First-principles data

With HSE, we obtain for Cs2K2Mg4SbAs3 in I4mm (-0.75% biaxial strain in the (001) plane) a theoretical Eg (direct) of 1.648 eV, a strain energy Es of 0.580 meV/atom and a mean biaxial stress (tension positive) of -0.404 GPa.